Q: What does GGA-PBEsol give for Ag incorporated on the Ti sublattice in cubic TiMoMn<sub>4</sub> (F-43m) (1 in 4)?
A: The substitutional energy is 1.8 eV.

Task: estimate the DFT-LDA result for a neutral Cd interstitial in Cd2In2O5 (R3m) (36-atom cell, from the pure elements) (remark: doubtful: it includes the strain energy of another functional's geometry).
Answer: E<sub>f</sub> 1.5 eV

Q: What does r²SCAN+rVV10 give for orthorhombic RuSn<sub>4</sub>(010) surface (Ccce) (11.8 Å film) (remark: doubtful: it includes the strain energy of another functional's geometry)?
A: The E<sub>surf</sub> is 0.9 J m⁻².

Task: estimate the r²SCAN result for the (010) surface of Sc6GeSe2S3 (C2/m) (5.6 Å film).
Answer: mean NN distance 2.581 Å, z<sub>max</sub> − z<sub>min</sub> of the slab's atomic positions 4.071 Å and min. internuclear distance 2.469 Å

Q: What does r²SCAN give for Zn substituting for In in Ti6MnIn2 (P-62m) (1 in 6)?
A: The substitutional energy is 0.5 eV.

Q: What does HSE give for monoclinic La<sub>3</sub>Ni<sub>4</sub>Si<sub>2</sub>(010) surface (C2/m) (4.0 Å film)?
A: The density of states N(E) averaged over approximately E<sub>F</sub> ± 0.2 eV is 0.444 states/eV per atom.

When bulk AuCu3 (Pm-3m) is measured, the band gap is 0 eV (a metal, no gap).
Q: What does r²SCAN+SOC give for the (311) facet of auricupride (AuCu<sub>3</sub>) (6.7 Å film)?
A: The calculated band gap is 0.0 eV.

Task: estimate the HSE result for K incorporated on the Sr sublattice (site 2 of 2) in rhombohedral BaSr<sub>2</sub>Cu (R3m) (1 in 14).
Answer: substitutional energy 0.7 eV

Task: estimate the HSEsol result for orthorhombic Ca<sub>2</sub>CdAsSb (Cmc2<sub>1</sub>).
Answer: average electron effective mass 0.14 m₀

Task: estimate the r²SCANh result for Se incorporated on the S sublattice (next to 1 S) in monoclinic BaPd<sub>2</sub>S<sub>4</sub> (P2<sub>1</sub>/m) (1 in 32).
Answer: calculated largest energy gap near the Fermi level 1.709 eV and calculated E<sub>LUMO</sub> − E<sub>HOMO</sub> 1.709 eV

Task: estimate the r²SCAN+rVV10 result for the (001) surface of NbNiB2 (Pnma) (8.1 Å film).
Answer: E<sub>surf</sub> 3.4 J m⁻²

Task: estimate the GGA-PBEsol result for trigonal Ca<sub>2</sub>SnTe<sub>3</sub>(11-20) surface (P-3m1) (8.9 Å film).
Answer: conduction band minimum below the vacuum level 3.1 eV

Task: estimate the HSE result for a neutral Y vacancy defect (site 1 of 3) in orthorhombic Y<sub>4</sub>S<sub>3</sub>O<sub>4</sub> (Amm2) (33-atom cell).
Answer: calculated largest energy gap near the Fermi level 1.622 eV, calculated E<sub>LUMO</sub> − E<sub>HOMO</sub> 0.000 eV, total spin magnetic moment of the cell 3 μ_B and maximum local spin moment 0.591 μ_B

Q: What does r²SCAN+SOC give for tetragonal BaMgAu(101) surface (P4/nmm) (4.0 Å film)?
A: The work function Φ is 3.0 eV.

Task: estimate the r²SCAN result for Pb incorporated on the In sublattice (site 1 of 8) in triclinic In<sub>4</sub>P<sub>3</sub>Sb (P1) (1 in 16).
Answer: substitutional energy 1.3 eV

Q: What does DFT-LDA give for Sb incorporated on the Se sublattice (next to 2 Nb and 1 Rh) in monoclinic RhNbSe<sub>2</sub>Te<sub>2</sub> (Pm) (1 in 8)?
A: The density of states N(E) averaged over approximately E<sub>F</sub> ± 0.4 eV is 0.315 states/eV per atom.